Compound & Symmetry & Method & Computed VBM–CBM gap [eV] \\
\hline
monoclinic ordered Cs$_{0.5}$K$_{0.5}$TlBr$_2$ & #10 & HSE06 & 3.78 \\